compound	case	functional	remark	result
fluorinated β-Ga2O3(010), with 11.6 F per nm²	ligand transfer F* + SiHCl(CH3)2 → H* + SiFCl(CH3)2, which hands H to a top Ga atom (originally bonded to 3 F and 2 O), 1.37 nm² cell	RPBE//r²SCAN+rVV10	not checked against measurements; the surface is metastable, as it has a lower form	adsorption energy of the unreacted molecule (negative = exothermic) -0.03 eV; E_rxn, isolated reactants to isolated products -0.69 eV; reaction energy to the adsorbed products, referenced to the separated reactants, excluding desorption -0.70 eV; E_des of the gaseous product 0.01 eV
α-cristobalite SiO2(101) with 4.9 single silanols per nm²	band of the O-H stretch of hydrogen-bonded OH bonded to Si (the higher in wavenumber of 2 such; one mode per cell) at the reacting site after the step O-SiH3* + H2O → O-SiH2(OH)* + H2 (earlier: SiH3(NiPr2) binds at O-H and loses NiPr2 as HNiPr2), 1.6 nm² cell	GGA-PBEsol	not checked against measurements; the product may have lower forms	integrated IR absorption intensity per cell, polarised along the surface normal 98 km/mol
the reaction NH3* → NH2* + H* on Ru(0001) precovered with 1.3 chd per nm²	1.59 nm² cell, chd: 1,3-cyclohexadiene	optB88-vdW//rev-vdW-DF2	the same calculation in rev-vdW-DF2 missed its lab check on clean surfaces' barriers; the search may have missed a lower arrangement of the layer; any barrier to entering the layer is left out	apparent activation energy relative to the gas-phase reactant 0.22 eV
CH3F* dissociation to CH3* + F* on Si-terminated IrSi(011) (cell axes ordered b < a < c)	-	rev-vdW-DF2	a structure isn't fully relaxed	C–F distance in the transition state, breaking bond 1.93 Å; rigid-slab imaginary frequency at the first-order saddle point, given as a positive number 330 cm^-1; q_ads(TS), net Bader charge -0.44 e; ΔE_ZPE‡ for the forward reaction -0.10 eV
gaseous Rh(EtCp)(CO)2	-	ωB97M-V//PBE0-D3(BJ)	-	spin multiplicity 2S+1 of the electronic ground state 1
H-covered Si0.5Ge0.5(100)-(2×1) in which both atoms of every dimer carry one H each	reaction Si-H* + AsH3 → Si-AsH2* + H2, 1.22 nm² cell, gas at 10 Pa	transition-state theory on HSE06-D3(BJ)//r²SCAN+rVV10	r2SCAN+rVV10 missed its lab check on sticking probabilities; one random arrangement of the alloy; with estimated vibrations	base-10 logarithm of the per-site net rate in s⁻¹ at 150 °C, assuming no competing reactions -18.9; base-10 logarithm of the per-site net rate in s⁻¹ at 250 °C, assuming no competing reactions -15.0; base-10 logarithm of the per-site net rate in s⁻¹ at 350 °C, assuming no competing reactions -12.3; base-10 logarithm of the per-site net rate in s⁻¹ at 450 °C, assuming no competing reactions -10.3
Ga–Se pair (neutral atoms, isolated)	lowest electronic state found, relative to the separate atoms	scalar-relativistic ωB97M-V	not checked against measurements	pair potential V(r) at r = 0.25 Å 10688.7 eV; pair potential V(r) at r = 0.3 Å 7005.1 eV; pair potential V(r) at r = 0.35 Å 4628.2 eV; pair potential V(r) at r = 0.4 Å 3199.6 eV; pair potential V(r) at r = 0.45 Å 2299.6 eV; pair potential V(r) at r = 0.5 Å 1674.7 eV
the reaction Mo((CH3)3CN)* → Mo(CH3C(CH2)(CH3)N)* + H* on Si-terminated hexagonal MoSi2(10-11)	-	rev-vdW-DF2	this method missed its lab check	forward barrier Ea,fwd, referenced to the adsorbed reactant 1.66 eV
gaseous NiF(OH)	name: fluoro(hydroxo)nickel	binary-encounter-Bethe (BEB) theory on Hartree-Fock orbitals with an ωB97M-V threshold	not checked against measurements; Hartree-Fock's electronic state may differ from DFT's	maximum of the total ionization cross section σ_ion(E) for electron collisions 5.61 Å²; energy of the electron-impact ionisation cross-section maximum 115 eV
amorphous InGaZnO4 of low density (4.75 g/cm³)	H atom (neighbours Ga at 1.66 Å (which has 3 O), In at 1.98 Å (3 O); nearest O at 2.77 and 2.80 Å) at an O vacancy holding one H (charge 0; as H on metal; the missing O was bonded to 2 In and 1 Ga; nearest metals Ga at 1.8 Å, In at 2.0 Å, In at 3.0 Å, Zn at 3.1 Å and In at 3.8 Å)	LAK on r²SCAN geometries	a learned potential made the glass; this form is never the stable one in HSE06	s contribution to the local spin moment in the PAW sphere 0.002 electrons
Pt(MeCp)(CH3)2 adsorbed on Si-terminated PtSi(011) (axes b < a < c)	-	rev-vdW-DF2	-	nearest surface Si distance from adsorbate Pt 2.56 Å; shortest Pt(adsorbate)–Pt(surface) bond length 2.87 Å; nearest surface Si distance from adsorbate C 1.93 Å; length of the longest Pt-C bond within the adsorbed species 2.17 Å; d_max(C-C) within the adsorbate 1.56 Å
bare Rh(111) surface	surface Rh atom (bonded to 9 Rh, and to 2 Si of the adsorbate; 0.2 Å above the adsorbate-free surface's top heavy atom) beside reacted Si2H6 (split into H2Si2 (on Rh) and 4 × H (on Rh)), coverage 1.01 per nm²	PBEsol ΔSCF on r²SCAN+rVV10 geometries	its lab check passed, but had no case like this; other products may be lower	BE(Rh 3d5/2) relative to the Fermi edge with single-line experimental calibration 307.22 eV; Rh 3d5/2 BE shift from the substrate signal 0.00 eV
4H-SiC	magnesium-on-silicon substitution (Mg_Si), on the quasi-cubic site of Si, net spin 3 μB at charge +1 and 2 μB at charge 0	DD-r²SCAN	such values missed their lab check	lattice relaxation energy in charge state +1, starting from the relaxed structure of charge state 0 0.32 eV; Huang–Rhys S of the final charge state +1 after a vertical transition at the geometry of charge state 0 4.7; effective phonon energy ħΩ in charge state +1, along the +1/0 configuration coordinate 57 meV; lattice relaxation energy in charge state 0, starting from the relaxed structure of charge state +1 0.36 eV; Huang–Rhys S of the final charge state 0 after a vertical transition at the geometry of charge state +1 4.9; effective phonon energy ħΩ in charge state 0, along the +1/0 configuration coordinate 64 meV
diamond (C)	carbon vacancy (V_C), net spin 3 μB at charge -1 and 2 μB at charge -2	r2SCAN meta-GGA	such values missed their lab check	lattice relaxation energy in charge state -1, starting from the relaxed structure of charge state -2 0.11 eV; Huang–Rhys S of the final charge state -1 after a vertical transition at the geometry of charge state -2 1.5; effective phonon energy ħΩ in charge state -1, along the -1/-2 configuration coordinate 77 meV; lattice relaxation energy in charge state -2, starting from the relaxed structure of charge state -1 0.09 eV; Huang–Rhys S of the final charge state -2 after a vertical transition at the geometry of charge state -1 1.3; effective phonon energy ħΩ in charge state -2, along the -1/-2 configuration coordinate 73 meV
germanium-doped monoclinic Hf0.5Zr0.5O2, S.G. P21/c, 6.25% cation-site doping, 1.56% of O sites vacant and uncompensated	stress-free, one quasi-random Hf15Zr15Ge2O63 cell	GGA-PBEsol	not checked against measurements	energy difference from the polar Pca2_1 phase, E − E(Pca2_1) -49.3 meV per formula unit
Fe_S in free-standing monolayer 2H-MoS2	-	r²SCAN+rVV10 + SOC	such values missed their lab check	(0/+) level relative to the valence band maximum 0.59 eV; (0/+) level's depth below the conduction band minimum 1.14 eV; vacuum-referenced (+1/0) charge transition level -5.53 eV; (−/0) level relative to the valence band maximum 1.59 eV; (−/0) level's depth below the conduction band minimum 0.14 eV; vacuum-referenced (0/-1) charge transition level -4.54 eV
gaseous TeMe(NiPr2)	-	PBE0-D3(BJ)	-	Te-C internuclear separation (center-ligand) 2.135 Å; Te-N internuclear separation (center-ligand) 2.018 Å; intrinsic atomic orbital partial charge on the central tellurium 0.43 e; net Bader charge on the Te center 0.67 e
Ir(111), with a quarter layer of O in fcc hollows (2×2)	surface Ir atom (bonded to 9 Ir, and to Co of the adsorbate; 1.2 Å below the adsorbate-free surface's top heavy atom; one of 2 alike) beside intact adsorbed CoCp(CO)2, coverage 0.98 per nm²	RPBE ΔSCF on r²SCAN+rVV10 geometries	its lab check passed, but had no case like this; partly dissociated, with a bond stretched by over 18%; at best metastable, as a reacted form is lower; a bond of the surface opens	BE(Ir 4f7/2) relative to the Fermi edge with single-line experimental calibration 60.50 eV; Ir 4f7/2 BE shift from the substrate signal -0.31 eV
wurtzite GaN in which Be replaces 8.33% of the cations and O replaces 8.33% of the anions	stress-free, one quasi-random Ga44Be4N44O4 cell	HSE06 hybrid DFT	not checked against measurements	static relative permittivity εr normal to c at constant strain 9.71; clamped static relative permittivity along the c axis 10.37
(0001) surface of β-Si3N4 with 6.0 NH2 nm⁻² and 6.0 NH nm⁻²	etch step (*N)2SiF2 + H2O(g) → (*N)SiF2(OH) + *NH (H2O breaking the Si-N back bond; once the site has reacted with 1 HF; the site also has a dative bond to *NH2), 1.50 nm² cell	HSE06-D3(BJ)//r²SCAN+rVV10	r2SCAN+rVV10 missed its lab check on barriers; a higher saddle may lie on the way	activation barrier relative to the adsorbed state 1.09 eV; TS energy relative to separated reactants 0.54 eV; reverse activation energy 1.08 eV
GaN	vacancy–boron defect pair (V_Ga–B_Ga), net spin 1 μB at charge -2 and 0 μB at charge -3	HSE06 hybrid DFT	the carrier changes its orbital on the way; from an extrapolated curve; such barriers missed their lab check, and real ones can be far lower	classical hole capture barrier at charge -3 from the configuration coordinate diagram 1.18 eV
the transition state of the gas-phase ligand exchange Cu(Me-amd) + Si2H6 → CuH + CH3NC(CH3)N(CH3)SiH2SiH3	singlet path; Me-amd: N,N'-dimethylacetamidinate	ωB97X-D3(BJ)	-	Cu-H MBO (additional reactant–reactant bond) 0.32; q_Hirshfeld (first reactant fragment) 0.27 e
hydroxylated m-ZrO2(-111) slab with 4.5 bridge-bonded OH per nm² of surface	O atom (in C6H18N3O3Zr; bonded to 2 O) of the adsorbed product of the step O-Zr(NMe2)3* + O3 → O-Zr(NMe2)2(NMeCH2-OOOH)* (earlier: Zr(NMe2)4 binds at O-H and loses NMe2 as HNMe2), coverage 0.75 per nm²	HSE06 ΔSCF on r²SCAN+rVV10 geometries	not checked against measurements; the product may have lower forms; less sure, as electrons probably drifted into a level that the hole pulls down	core-level O 1s binding-energy shift (relative to O bonded to 2 O in gaseous O3) -7.41 eV
stepped Mo(321) with one Mo atom at a depth of 2.3 Å replaced by B	B relaxes off the site	rev-vdW-DF2	this method missed its lab check on pure metals	substitutional incorporation energy (B source: gaseous BH3 minus 3/2 H2, Mo sink: crystalline Mo) -0.18 eV; energy of segregation from the corresponding site 4.0 Å deep to this site (negative if favorable) -1.06 eV